First-principles data

Within RPBE + transition-state theory with r2SCAN vibrations, a V(Si) center in tetragonal W₅Si₃ (pentatungsten trisilicide) (I4/mcm) (remark: the same calculation in r2SCAN missed its lab check on diffusion in compounds; a lower path may exist) is found to have a log10 of the defect's own diffusion coefficient in cm²/s at 300 °C (in the basal plane) of -46.0. Substitutional Al on the Lu sublattice paired with a single Lu vacancy in cubic Al₂Lu (Fd3̄m) was studied in r2SCAN + transition-state theory with r2SCAN vibrations (remark: this method missed its lab check on diffusion in compounds), where its log10 of the defect's own diffusion coefficient in cm²/s at 300 °C equals -14.9. Substitutional Al on the Re sublattice paired with a single Re vacancy in tetragonal Re₂Al (I4/mmm) was studied in r2SCAN + transition-state theory with r2SCAN vibrations (remark: this method missed its lab check on diffusion in compounds; a lower path may exist; uses lower magnetic states in which it wasn't relaxed), where its log10 of the defect's own diffusion coefficient in cm²/s at 300 °C (along c) equals -39.1. the vacancy formed by removing one surface Al atom from Al-terminated C2/m CuAl(111̄) (surface atoms shifted to the lowest-energy configuration found at the cut's own periodicity, cell setting with β = 125°) was studied in PBEsol + transition-state theory with r2SCAN vibrations (remark: the same calculation in r2SCAN missed its lab check on pure metals' adatoms; its lowest form is Al vacancy plus Al on Cu's site plus Cu on Al's site; another, rearranged cut of this plane is lower; this form of the face wouldn't be stable in equilibrium; the path runs obliquely to this direction), where its log10 of the defect's own diffusion coefficient in cm²/s at 300 °C (across [1-10]) equals -14.4, its log10 of the surface mass-transport diffusivity δD in cm³/s at 100 °C (across [1-10], stoichiometric crystal) equals -34.4, its log10 of the surface mass-transport diffusivity δD in cm³/s at 300 °C (across [1-10], stoichiometric crystal) equals -25.2 and its log10 of the surface mass-transport diffusivity δD in cm³/s at 400 °C (across [1-10], stoichiometric crystal) equals -22.7. a single Ti adatom on the Si-terminated (010) surface of C49-TiSi₂ (non-reconstructed surface, lowest-γ termination) was studied in RPBE + transition-state theory with r2SCAN vibrations (remark: the same calculation in r2SCAN missed its lab check on pure metals' adatoms; its lowest form is Si vacancy plus Ti on Si's site plus 2 × Si adatom; a lower path may exist; this ideal face wouldn't be stable in equilibrium), where its log10 of the defect's own diffusion coefficient in cm²/s at 300 °C (across [100]) equals -9.0, its log10 of the surface mass-transport diffusivity δD in cm³/s at 100 °C (across [100], stoichiometric crystal) equals -31.7, its log10 of the surface mass-transport diffusivity δD in cm³/s at 300 °C (across [100], stoichiometric crystal) equals -24.5 and its log10 of the surface mass-transport diffusivity δD in cm³/s at 400 °C (across [100], stoichiometric crystal) equals -22.5. Al on Cu's site paired with one Cu vacancy in Cu2Al3 (P-3m1) was studied in PBEsol + transition-state theory with r2SCAN vibrations (remark: the same calculation in r2SCAN missed its lab check on diffusion in compounds; a lower path may exist), where its log10 of the defect's own diffusion coefficient in cm²/s at 300 °C (along c) equals -14.1. Within PBEsol + transition-state theory with r2SCAN vibrations, the Pt vacancy on Al-terminated fluorite PtAl2(111) (non-reconstructed surface, lowest-γ termination) (remark: the same calculation in r2SCAN missed its lab check on pure metals' adatoms) is found to have a log10 of the defect's own diffusion coefficient in cm²/s at 300 °C of -19.8, a log10 of the surface mass-transport diffusivity δD in cm³/s at 100 °C (stoichiometric crystal) of -55.8, a log10 of the surface mass-transport diffusivity δD in cm³/s at 300 °C (stoichiometric crystal) of -39.2 and a log10 of the surface mass-transport diffusivity δD in cm³/s at 400 °C (stoichiometric crystal) of -34.5. Within r2SCAN + transition-state theory with r2SCAN vibrations, the Si vacancy on Pt-terminated I4/mmm Pt2Si(101) (non-reconstructed surface, lowest-γ termination) (remark: this method missed its lab check on pure metals' adatoms; a lower path may exist; this ideal face wouldn't be stable in equilibrium) is found to have a log10 of the defect's own diffusion coefficient in cm²/s at 300 °C (across [010]) of -20.1, a log10 of the surface mass-transport diffusivity δD in cm³/s at 100 °C (across [010], stoichiometric crystal) of -61.5, a log10 of the surface mass-transport diffusivity δD in cm³/s at 300 °C (across [010], stoichiometric crystal) of -42.4 and a log10 of the surface mass-transport diffusivity δD in cm³/s at 400 °C (across [010], stoichiometric crystal) of -37.1. Within RPBE + transition-state theory with r2SCAN vibrations, substitutional Ti on the Si sublattice paired with a single Si vacancy in orthorhombic TiSi (titanium monosilicide) (Pnma) (remark: the same calculation in r2SCAN missed its lab check on diffusion in compounds; a lower path may exist; uses lower magnetic states in which it wasn't relaxed) is found to have a log10 of the defect's own diffusion coefficient in cm²/s at 300 °C (along c) of -25.2. Within r2SCAN + transition-state theory with r2SCAN vibrations, Al on Zr's site paired with one Zr vacancy in Zr3Al (Pm-3m) (remark: this method missed its lab check on diffusion in compounds) is found to have a log10 of the defect's own diffusion coefficient in cm²/s at 300 °C of -11.5. the Al vacancy on Al-terminated L12 Al3Zr(110) (non-reconstructed surface, lowest-γ termination) was studied in RPBE + transition-state theory with r2SCAN vibrations (remark: the same calculation in r2SCAN missed its lab check on pure metals' adatoms), where its log10 of the defect's own diffusion coefficient in cm²/s at 300 °C (along [001]) equals -9.3, its log10 of the surface mass-transport diffusivity δD in cm³/s at 100 °C (along [001], stoichiometric crystal) equals -25.5, its log10 of the surface mass-transport diffusivity δD in cm³/s at 300 °C (along [001], stoichiometric crystal) equals -19.9 and its log10 of the surface mass-transport diffusivity δD in cm³/s at 400 °C (along [001], stoichiometric crystal) equals -18.4. Within r2SCAN + transition-state theory with r2SCAN vibrations, a single silicon adatom on the silicon-terminated (011) face of MnP-structured RhSi (non-reconstructed surface, lowest-γ termination) (remark: this method missed its lab check on pure metals' adatoms) is found to have a log10 of the defect's own diffusion coefficient in cm²/s at 300 °C (across [100]) of -9.8, a log10 of the surface mass-transport diffusivity δD in cm³/s at 100 °C (across [100], stoichiometric crystal) of -26.5, a log10 of the surface mass-transport diffusivity δD in cm³/s at 300 °C (across [100], stoichiometric crystal) of -20.8 and a log10 of the surface mass-transport diffusivity δD in cm³/s at 400 °C (across [100], stoichiometric crystal) of -19.2.